DFT results

1. CdSb2 in I4122, nickel in an interstitial position: r2SCAN+rVV10, against HSE06's band edges donor ionization energy 0.25 eV, energy separation between the deepest defect level and the nearest band edge 0.16 eV
2. La3YO6 in R-3, magnesium-on-yttrium substitution: r2SCAN, against HSE06's band edges donor ionization energy 4.41 eV, EA − EV 1.03 eV, energy separation between the deepest defect level and the nearest band edge 1.03 eV
3. cubic ZnSe, lithium in an interstitial position: a hydrogen-like model (on r2SCAN's band mass) (remark: a hydrogen-like estimate) donor ionization energy 0.02 eV, energy separation between the deepest defect level and the nearest band edge 0.02 eV
4. ordered In0.25Ga0.75N in Cm, platinum-on-gallium substitution: r2SCAN, against HSE06's band edges donor ionization energy 1.06 eV, EA − EV 1.86 eV, energy separation between the deepest defect level and the nearest band edge 1.06 eV
5. In2AlN3 in Cmc21, nitrogen vacancy defect: a hydrogen-like model (on r2SCAN's band mass) (remark: a hydrogen-like estimate) donor ionization energy 0.02 eV
6. Sr2SnO4 in Cmce, iron in an interstitial position: r2SCAN, against HSE06's band edges donor ionization energy 0.37 eV, energy separation between the deepest defect level and the nearest band edge 2.21 eV
7. YSc2N3 in P-3m1, zinc in an interstitial position: a hydrogen-like model (on r2SCAN's band mass) (remark: a hydrogen-like estimate) donor ionization energy 0.00 eV, energy separation between the deepest defect level and the nearest band edge 0.00 eV
8. tetragonal SiS2 in I-42d, iron-on-silicon substitution: r2SCAN, against HSE06's band edges donor ionization energy 3.68 eV, EA − EV 1.37 eV, energy separation between the deepest defect level and the nearest band edge 1.37 eV
9. monoclinic HfO2, silver in an interstitial position: r2SCAN, against HSE06's band edges donor ionization energy 1.06 eV, EA − EV 4.63 eV, energy separation between the deepest defect level and the nearest band edge 1.59 eV
10. SrNb8O14 in Pbam, lithium in an interstitial position: a hydrogen-like model (on r2SCAN's band mass) (remark: a hydrogen-like estimate) donor ionization energy 0.03 eV, energy separation between the deepest defect level and the nearest band edge 0.03 eV
11. YTa7O19 in P-6c2, fluorine in an interstitial position: r2SCAN, against HSE06's band edges donor ionization energy 2.99 eV, EA − EV 1.81 eV, energy separation between the deepest defect level and the nearest band edge 1.81 eV
12. PbSnTe2 in P4/mmm, interstitial Cu: a hydrogen-like model (on r2SCAN+rVV10's band mass) (remark: a hydrogen-like estimate) donor ionization energy 0.00 eV, energy separation between the deepest defect level and the nearest band edge 0.00 eV
13. Be2Sn2AsP3 in C2, tellurium in an interstitial position: r2SCAN, against HSE06's band edges donor ionization energy 0.46 eV, EA − EV 1.28 eV, energy separation between the deepest defect level and the nearest band edge 0.46 eV
14. hexagonal GeSb4Te7 in P-3m1, lithium in an interstitial position: a hydrogen-like model (on r2SCAN+rVV10's band mass) (remark: a hydrogen-like estimate) donor ionization energy 0.00 eV, energy separation between the deepest defect level and the nearest band edge 0.00 eV
15. CdGaSbTe in R3m, aluminum in an interstitial position: a hydrogen-like model (on r2SCAN+rVV10's band mass) (remark: a hydrogen-like estimate) donor ionization energy 0.00 eV
16. InAsS4 in I-4, bromine-on-sulfur substitution: r2SCAN+rVV10, against HSE06's band edges donor ionization energy 1.47 eV, EA − EV 1.51 eV, energy separation between the deepest defect level and the nearest band edge 1.47 eV